Calculated properties

With GGA-PBEsol, we obtain for the (112̄0) facet of monoclinic ordered In₀.₈Al₀.₂P₀.₈Sb₀.₂ (Cm, No. 8) (thickness t = 8.4 Å) an ionisation energy of 5.1 eV. With HSE06 hybrid DFT, we obtain for the (010) facet of monoclinic InAgSeTe (Cc, No. 9) (thickness t = 8.8 Å) an ionisation energy of 5.9 eV. Calculations on a (001)-oriented slab of ZnNaCsS₂ (approximately 8 Å thick, indexed in the ordered unit cell, with Se on the outermost S sites) with GGA-PBEsol yield an ionisation energy of 4.5 eV. With r2SCAN meta-GGA, we obtain for the (100) surface of AcHO2 (P21/m) (13.0 Å film) an ionisation energy of 4.6 eV. Calculations on the (110) facet of orthorhombic Ga₂InAs₃ (C222₁, No. 20) (thickness t = 16.5 Å) with BEEF-vdW yield an ionisation energy of 4.8 eV. With GGA-PBEsol, we obtain for the (010) facet of monoclinic ordered AlP₀.₈Sb₀.₂ (Cm, No. 8) (thickness t = 7.9 Å) an ionisation energy of 5.5 eV. Calculations on the (101̄0) facet of hexagonal Na₃Sr₃Sb₂Bi (P6̄2m, No. 189) (thickness t = 7.1 Å) with HSE06 hybrid DFT yield an ionisation energy of 3.2 eV. With HSE03, we obtain for the (100) facet of monoclinic gallium orthotantalate (C2/m, No. 12) (thickness t = 18.0 Å) an ionisation energy of 5.5 eV. Calculations on the (100) surface of Hg2SeTe (Pmn21) (6.7 Å film) with HSE12 yield an ionisation energy of 5.7 eV. With r2SCAN+D3(BJ), we obtain for a sheet of TiSnPt2Se8 (Cm) (1 layer) an ionisation energy of 5.6 eV. With r2SCAN meta-GGA, we obtain for the (110) surface of InGaP2 (Pmc21) (10.3 Å film) an ionisation energy of 5.4 eV. Calculations on the (110) facet of monoclinic Mg₂Si₃O₈ (C2/m, No. 12) (thickness t = 9.4 Å) with r2SCAN-L yield an ionisation energy of 7.2 eV. With PBEsol+U, we obtain for the (110) facet of monoclinic CrSc₂F₈ (C2/m, No. 12) (thickness t = 5.1 Å) an ionisation energy of 6.9 eV. Calculations on a sheet of ThNAt (P4/nmm) (2 layers) with rVV10 yield an ionisation energy of 5.7 eV. Calculations on the (010) facet of orthorhombic PdCs₂S₂ (Immm, No. 71) (thickness t = 18.4 Å) with r2SCAN+SOC yield an ionisation energy of 3.8 eV. With rVV10, we obtain for a nanosheet of monoclinic Mn₂PbBr₆ (C2/m, No. 12) (2 layers thick) an ionisation energy of 6.2 eV. Calculations on the (100) facet of triclinic RbCl₃ (P1̄, No. 2) (thickness t = 11.0 Å) with DFT-LDA yield an ionisation energy of 7.0 eV. With HSE12s, we obtain for the (010) facet of monoclinic In₂B₂PAs₃ (Cm, No. 8) (thickness t = 3.7 Å) an ionisation energy of 5.7 eV. With r2SCAN+D3(BJ)-ATM, we obtain for the (11-20) surface of Ca3SeC3 (P-6m2) (6.1 Å film) an ionisation energy of 3.2 eV. With r2SCAN meta-GGA, we obtain for the (010) facet of orthorhombic NiSiSe (Pca2₁, No. 29) (thickness t = 11.4 Å) an ionisation energy of 5.4 eV. Calculations on the (001) facet of orthorhombic sodium acid fluoride (Pnnm, No. 58) (thickness t = 6.9 Å) with HSE06 hybrid DFT yield an ionisation energy of 9.9 eV. With HSE06 hybrid DFT, we obtain for the (110) facet of cubic RuEu₂H₆ (Fm3̄m, No. 225) (thickness t = 5.2 Å) an ionisation energy of 3.6 eV. With r2SCAN+D3(BJ), we obtain for the (010) facet of monoclinic ordered Mg₀.₇₅Zn₀.₂₅O (Cm, No. 8) (thickness t = 8.2 Å) an ionisation energy of 5.7 eV. Calculations on a nanosheet of orthorhombic WSSe (Pnma, No. 62) (1L) with r2SCAN meta-GGA yield an ionisation energy of 5.6 eV.